We ran r2SCAN on HSE06 geometries on a carbon–fluorine defect pair (CO–FO) in HfO2 (#29) (charge +2, spin 1/2, on the O site with 3 Hf at a mean 2.10 Å and the O site with 3 Hf at a mean 2.10 Å, about C1 symmetry, nucleus: C with 1 O at 1.43 Å and 4 Hf at 2.17 to 2.85 Å, part of the defect and with the most spin) (remark: the electron may be partly the host's own; in a test radical the isotropic part was over 25% off the all-electron value) and found that its carbon-13 contact hyperfine coupling is 91.1 MHz and its dipolar ¹³C hyperfine coupling constant T (A∥ = a_iso + 2T) is 59.8 MHz.
We ran DD-PBE0 on HSE06 geometries on substitutional phosphorus on the carbon site adjacent to substitutional vanadium on the silicon site in 4H-SiC (4H polytype, charge +1, spin 1/2, on the quasi-cubic site of C and the quasi-cubic site of Si, about Cs symmetry, nucleus: C with 3 Si at 1.86 Å and 1 V at 1.96 Å, 1.96 Å from the atom with the most spin, mean of 2 alike) and found that its carbon-13 contact hyperfine coupling is -12.5 MHz, its dipolar ¹³C hyperfine coupling constant T (A∥ = a_iso + 2T) is 2.86 MHz and its local spin population from Voronoi analysis is 0.011 electrons.
When a substitutional mercury atom (HgC) in C (#227) (charge 0, spin 1, about C2v symmetry, nucleus: C with 3 C at 1.49 to 1.50 Å and 1 Hg at 1.96 Å, with the most spin, mean of 2 alike) is calculated with DD-PBE0 on HSE06 geometries, the carbon-13 contact hyperfine coupling is 27.2 MHz, the dipolar ¹³C hyperfine coupling constant T (A∥ = a_iso + 2T) is 25.5 MHz and the local spin population from Voronoi analysis is 0.413 electrons.
When a carbon–magnesium defect pair (CN–MgAl) in wurtzite AlN (#186) (charge 0, spin 1, about Cs symmetry, nucleus: C with 3 Al at 1.95 to 2.03 Å and 1 Mg at 2.24 Å, part of the defect and with the most spin) is calculated with PBEsol on HSE06 geometries (remark: the ground state is unsure), the carbon-13 contact hyperfine coupling is 25.8 MHz, the dipolar ¹³C hyperfine coupling constant T (A∥ = a_iso + 2T) is -26.1 MHz and the local spin population from Voronoi analysis is 1.146 electrons.
We ran PBEsol on HSE06 geometries on C on Al's site next to C on Al's site in α-Al2O3 (R-3c) (charge +3, spin 1/2, about C1 symmetry, nucleus: C with 3 O at 1.26 to 1.31 Å, part of the defect, 2.83 Å from the atom with the most spin) and found that its carbon-13 contact hyperfine coupling is -0.32 MHz, its dipolar ¹³C hyperfine coupling constant T (A∥ = a_iso + 2T) is 0.57 MHz and its local spin population from Voronoi analysis is 0.000 electrons.
We ran PBEsol on HSE06 geometries on a carbon–phosphorus defect pair (CN–PSi) in sinoite (Si2N2O) (charge +1, spin 1/2, about C1 symmetry, nucleus: C with 1 P at 1.73 Å and 2 Si at 1.83 to 1.84 Å, part of the defect and with the most spin) and found that its carbon-13 contact hyperfine coupling is 50.1 MHz, its dipolar ¹³C hyperfine coupling constant T (A∥ = a_iso + 2T) is 60.7 MHz and its local spin population from Voronoi analysis is 0.698 electrons.